- rhodium aluminide (RhAl) [Pm-3m], C interstitial (C(i)), p(CH4) = p(H2) = 1 bar, assuming no compound formation: PBEsol on rescaled r2SCAN geometries (remark: not checked against measurements) base-10 logarithm of the solid solubility of carbon at 100 °C in atoms per matrix atom -65.0, base-10 logarithm of the solid solubility of carbon at 400 °C in atoms per matrix atom -33.7, base-10 logarithm of the solid solubility of carbon at 800 °C in atoms per matrix atom -18.9
- molybdenum (Mo) [Im-3m], C bound to a monovacancy, exposed to CH4 and H2 at 1 bar each, equilibrium vacancy population, compound formation suppressed: r2SCAN+rVV10 on rescaled r2SCAN geometries (remark: not checked against measurements) base-10 logarithm of the solid solubility of carbon at 100 °C in atoms per matrix atom -44.9, base-10 logarithm of the solid solubility of carbon at 400 °C in atoms per matrix atom -22.2, base-10 logarithm of the solid solubility of carbon at 800 °C in atoms per matrix atom -11.4
- palladium (Pd) [Fm-3m], C interstitial (C(i)), p(CH4) = p(H2) = 1 bar, assuming no compound formation: RPBE on rescaled r2SCAN geometries (remark: the same calculation in r2SCAN missed its lab check on heats of solution; run without spin, though r2SCAN would give the crystal moments; beyond the dilute limit, so only a formal value) base-10 logarithm of the solid solubility of carbon at 800 °C in atoms per matrix atom -1.2
- iridium (Ir) [Fm-3m], C bound to a monovacancy, exposed to CH4 and H2 at 1 bar each, equilibrium vacancy population, compound formation suppressed: PBEsol on rescaled r2SCAN geometries (remark: not checked against measurements) base-10 logarithm of the solid solubility of carbon at 100 °C in atoms per matrix atom -52.4, base-10 logarithm of the solid solubility of carbon at 400 °C in atoms per matrix atom -26.4, base-10 logarithm of the solid solubility of carbon at 800 °C in atoms per matrix atom -14.1
- ruthenium (Ru) [P63/mmc], C interstitial (C(i)), p(CH4) = p(H2) = 1 bar, assuming no compound formation: PBEsol on rescaled r2SCAN geometries (remark: the same calculation in r2SCAN missed its lab check on heats of solution) base-10 logarithm of the solid solubility of carbon at 100 °C in atoms per matrix atom -28.7, base-10 logarithm of the solid solubility of carbon at 400 °C in atoms per matrix atom -13.6, base-10 logarithm of the solid solubility of carbon at 800 °C in atoms per matrix atom -6.4
- tantalum nitride (TaN) [P-6m2], C interstitial (C(i)), C kicks out one N and occupies its site, CH4 and H2 partial pressures of 1 bar each, neglecting compound formation: PBEsol on rescaled r2SCAN geometries (remark: not checked against measurements) base-10 logarithm of the solid solubility of carbon at 100 °C in atoms per matrix atom -84.3, base-10 logarithm of the solid solubility of carbon at 400 °C in atoms per matrix atom -44.2, base-10 logarithm of the solid solubility of carbon at 800 °C in atoms per matrix atom -25.4
- copper dialuminide (CuAl2) [I4/mcm], C interstitial (C(i)), p(CH4) = p(H2) = 1 bar, assuming no compound formation: r2SCAN meta-GGA (remark: not checked against measurements) base-10 logarithm of the solid solubility of carbon at 100 °C in atoms per matrix atom -23.1, base-10 logarithm of the solid solubility of carbon at 400 °C in atoms per matrix atom -10.7, base-10 logarithm of the solid solubility of carbon at 800 °C in atoms per matrix atom -4.7
- purple plague (AuAl2) [Fm-3m], C interstitial (C(i)), p(CH4) = p(H2) = 1 bar, assuming no compound formation: RPBE on rescaled r2SCAN geometries (remark: not checked against measurements) base-10 logarithm of the solid solubility of carbon at 100 °C in atoms per matrix atom -50.5, base-10 logarithm of the solid solubility of carbon at 400 °C in atoms per matrix atom -25.5, base-10 logarithm of the solid solubility of carbon at 800 °C in atoms per matrix atom -13.7
- niobium (Nb) [Im-3m], C interstitial (C(i)), p(CH4) = p(H2) = 1 bar, assuming no compound formation: PBEsol on rescaled r2SCAN geometries (remark: the same calculation in r2SCAN missed its lab check on heats of solution; beyond the dilute limit, so only a formal value) base-10 logarithm of the solid solubility of carbon at 100 °C in atoms per matrix atom 4.7, base-10 logarithm of the solid solubility of carbon at 400 °C in atoms per matrix atom 5.1, base-10 logarithm of the solid solubility of carbon at 800 °C in atoms per matrix atom 5.6
- zirconium nitride (ZrN) [Fm-3m], C interstitial (C(i)), C kicks out one N and occupies its site, CH4 and H2 partial pressures of 1 bar each, neglecting compound formation: r2SCAN+rVV10 on rescaled r2SCAN geometries (remark: not checked against measurements) base-10 logarithm of the solid solubility of carbon at 100 °C in atoms per matrix atom -60.0, base-10 logarithm of the solid solubility of carbon at 400 °C in atoms per matrix atom -30.6, base-10 logarithm of the solid solubility of carbon at 800 °C in atoms per matrix atom -16.8
- iridium monosilicide (IrSi) [Pnma], C interstitial (C(i)), p(CH4) = p(H2) = 1 bar, assuming no compound formation: r2SCAN meta-GGA (remark: not checked against measurements) base-10 logarithm of the solid solubility of carbon at 100 °C in atoms per matrix atom -41.9, base-10 logarithm of the solid solubility of carbon at 400 °C in atoms per matrix atom -21.0, base-10 logarithm of the solid solubility of carbon at 800 °C in atoms per matrix atom -11.1
- trinickel silicide (Ni3Si) [Pm-3m], C interstitial (C(i)), p(CH4) = p(H2) = 1 bar, assuming no compound formation: r2SCAN+rVV10 on rescaled r2SCAN geometries (remark: not checked against measurements) base-10 logarithm of the solid solubility of carbon at 100 °C in atoms per matrix atom -28.5, base-10 logarithm of the solid solubility of carbon at 400 °C in atoms per matrix atom -13.8, base-10 logarithm of the solid solubility of carbon at 800 °C in atoms per matrix atom -6.8
- platinum (Pt) [Fm-3m], C bound to a monovacancy, exposed to CH4 and H2 at 1 bar each, equilibrium vacancy population, compound formation suppressed: RPBE on rescaled r2SCAN geometries (remark: not checked against measurements; run without spin, though r2SCAN would give the crystal moments) base-10 logarithm of the solid solubility of carbon at 100 °C in atoms per matrix atom -33.0, base-10 logarithm of the solid solubility of carbon at 400 °C in atoms per matrix atom -15.6, base-10 logarithm of the solid solubility of carbon at 800 °C in atoms per matrix atom -7.3
- titanium trialuminide (TiAl3) [I4/mmm], C interstitial (C(i)), p(CH4) = p(H2) = 1 bar, assuming no compound formation: PBEsol on rescaled r2SCAN geometries (remark: not checked against measurements; beyond the dilute limit, so only a formal value) base-10 logarithm of the solid solubility of carbon at 800 °C in atoms per matrix atom -1.1
- nickel monoaluminide (NiAl) [Pm-3m], C interstitial (C(i)), p(CH4) = p(H2) = 1 bar, assuming no compound formation: r2SCAN+rVV10 on rescaled r2SCAN geometries (remark: not checked against measurements) base-10 logarithm of the solid solubility of carbon at 100 °C in atoms per matrix atom -48.2, base-10 logarithm of the solid solubility of carbon at 400 °C in atoms per matrix atom -24.2, base-10 logarithm of the solid solubility of carbon at 800 °C in atoms per matrix atom -12.9
- Ni [Fm-3m], interstitial C, ferromagnetic, under 1 bar each of CH4 and H2, if no compound forms: r2SCAN on rescaled RPBE geometries (remark: the same calculation in RPBE missed its lab check on heats of solution; this functional tends to overestimate metals' moments) base-10 logarithm of the solid solubility of carbon at 100 °C in atoms per matrix atom -22.4, base-10 logarithm of the solid solubility of carbon at 400 °C in atoms per matrix atom -10.1, base-10 logarithm of the solid solubility of carbon at 800 °C in atoms per matrix atom -4.2
- cobalt (Co) [Fm-3m], C interstitial (C(i)), ferromagnetic state, in equilibrium with 1 bar CH4 and 1 bar H2, in the absence of compound formation: PBEsol on rescaled RPBE geometries (remark: the same calculation in RPBE missed its lab check on heats of solution; beyond the dilute limit, so only a formal value) base-10 logarithm of the solid solubility of carbon at 800 °C in atoms per matrix atom 0.0